r2SCAN meta-GGA gives Ba2IrAuGe (P4/nmm) an unscreened Drude plasma energy of 1.87 eV, a minimum unscreened plasma energy over polarizations of 1.74 eV, an energy of the lowest plasmon mode of 10.41 eV, a percentage of solar radiation absorbed by an opaque slab of 54 %, a daylight transmission at 10 nm thickness of 44 % and a hyperbolic bandwidth of 0.00 eV.
r2SCAN meta-GGA predicts that Tb2B2C3 (Cmmm) has an unscreened Drude plasma energy of 3.47 eV, a minimum unscreened plasma energy over polarizations of 3.25 eV, an energy of the lowest plasmon mode of 15.64 eV, a percentage of solar radiation absorbed by an opaque slab of 51 %, a daylight transmission at 10 nm thickness of 28 % and a hyperbolic bandwidth of 0.00 eV.
r2SCAN meta-GGA predicts that Sc4GaPSe2 (P2/m) has an unscreened Drude plasma energy of 2.60 eV, a minimum unscreened plasma energy over polarizations of 2.41 eV, an energy of the lowest plasmon mode of 17.64 eV, a percentage of solar radiation absorbed by an opaque slab of 56 %, a daylight transmission at 10 nm thickness of 41 % and a hyperbolic bandwidth of 0.00 eV.
r2SCAN meta-GGA gives Mg8GaSn2 (C2/m) an unscreened Drude plasma energy of 5.67 eV, a minimum unscreened plasma energy over polarizations of 5.31 eV, an energy of the lowest plasmon mode of 12.24 eV, a plasmonic quality factor −ε_1/ε_2 at 633 nm of 0.44, a percentage of solar radiation absorbed by an opaque slab of 28 % and a daylight transmission at 10 nm thickness of 13 %.
r2SCAN meta-GGA gives ZrNbW4 (F-43m) an unscreened Drude plasma energy of 4.92 eV, an energy of the lowest plasmon mode of 21.02 eV, a percentage of solar radiation absorbed by an opaque slab of 42 %, a daylight transmission at 10 nm thickness of 12 % and an average imaginary part of the interband relative permittivity (800–2500 nm) of 22.
r2SCAN meta-GGA gives Sc4IrAg3 (R-3m) an unscreened Drude plasma energy of 4.22 eV, a minimum unscreened plasma energy over polarizations of 3.90 eV, an energy of the lowest plasmon mode of 11.74 eV, a plasmonic quality factor −ε_1/ε_2 at 633 nm of 0.31, a percentage of solar radiation absorbed by an opaque slab of 43 % and a daylight transmission at 10 nm thickness of 46 %.
r2SCAN meta-GGA gives PdPt8In2 (Immm) an unscreened Drude plasma energy of 4.18 eV, a minimum unscreened plasma energy over polarizations of 3.41 eV, an energy of the lowest plasmon mode of 22.41 eV, a plasmonic quality factor −ε_1/ε_2 at 633 nm of 0.53, a percentage of solar radiation absorbed by an opaque slab of 29 % and a daylight transmission at 10 nm thickness of 21 %.
r2SCAN meta-GGA predicts that Rh4Ge3P (Pm) has an unscreened Drude plasma energy of 3.42 eV, a minimum unscreened plasma energy over polarizations of 1.74 eV, an energy of the lowest plasmon mode of 20.31 eV, a percentage of solar radiation absorbed by an opaque slab of 52 %, a daylight transmission at 10 nm thickness of 20 % and a hyperbolic bandwidth of 0.30 eV.
r²SCAN+rVV10 gives SrCaY2Se4 (P2/m) an unscreened Drude plasma energy of 4.32 eV, a minimum unscreened plasma energy over polarizations of 3.58 eV, an energy of the lowest plasmon mode of 1.98 eV, a width of the transparent region above the plasmon frequency of 1.54 eV, a plasmonic quality factor −ε_1/ε_2 at 633 nm of 0.06 and a percentage of solar radiation absorbed by an opaque slab of 54 %.
r2SCAN meta-GGA predicts that Ni3In2Sn (P6/mmm) has an unscreened Drude plasma energy of 5.13 eV, a minimum unscreened plasma energy over polarizations of 3.72 eV, an energy of the lowest plasmon mode of 12.62 eV, a plasmonic quality factor −ε_1/ε_2 at 633 nm of 0.50, a percentage of solar radiation absorbed by an opaque slab of 38 % and a daylight transmission at 10 nm thickness of 39 %.
r2SCAN meta-GGA predicts that Sc3CuAu2In3 (P-62m) has an unscreened Drude plasma energy of 3.18 eV, a minimum unscreened plasma energy over polarizations of 1.16 eV, an energy of the lowest plasmon mode of 12.31 eV, a plasmonic quality factor −ε_1/ε_2 at 633 nm of 0.12, a percentage of solar radiation absorbed by an opaque slab of 41 % and a daylight transmission at 10 nm thickness of 23 %.
r2SCAN meta-GGA predicts that Rh4Cu3Sb (I4/mmm) has an unscreened Drude plasma energy of 4.34 eV, a minimum unscreened plasma energy over polarizations of 4.24 eV, an energy of the lowest plasmon mode of 17.86 eV, a plasmonic quality factor −ε_1/ε_2 at 633 nm of 0.06, a percentage of solar radiation absorbed by an opaque slab of 39 % and a daylight transmission at 10 nm thickness of 22 %.
r2SCAN meta-GGA predicts that ZrNiAl5 (P4/mmm) has an unscreened Drude plasma energy of 4.83 eV, a minimum unscreened plasma energy over polarizations of 3.25 eV, an energy of the lowest plasmon mode of 16.44 eV, a percentage of solar radiation absorbed by an opaque slab of 44 %, a daylight transmission at 10 nm thickness of 23 % and a hyperbolic bandwidth of 0.00 eV.
r2SCAN meta-GGA gives Ca2IrAu (P4/mmm) an unscreened Drude plasma energy of 4.54 eV, an energy of the lowest plasmon mode of 11.37 eV, a plasmonic quality factor −ε_1/ε_2 at 633 nm of 0.75, a percentage of solar radiation absorbed by an opaque slab of 36 %, a daylight transmission at 10 nm thickness of 33 % and a hyperbolic bandwidth of 0.00 eV.
r2SCAN meta-GGA predicts that Mn2GaAl (P4/mmm) has an unscreened Drude plasma energy of 3.75 eV, a minimum unscreened plasma energy over polarizations of 3.02 eV, an energy of the lowest plasmon mode of 16.76 eV, a percentage of solar radiation absorbed by an opaque slab of 45 %, a daylight transmission at 10 nm thickness of 28 % and a hyperbolic bandwidth of 0.00 eV.
r2SCAN meta-GGA predicts that Mg4Pt5Sb4 (R3m) has an unscreened Drude plasma energy of 4.04 eV, a minimum unscreened plasma energy over polarizations of 3.07 eV, an energy of the lowest plasmon mode of 15.42 eV, a plasmonic quality factor −ε_1/ε_2 at 633 nm of 0.10, a percentage of solar radiation absorbed by an opaque slab of 43 % and a daylight transmission at 10 nm thickness of 41 %.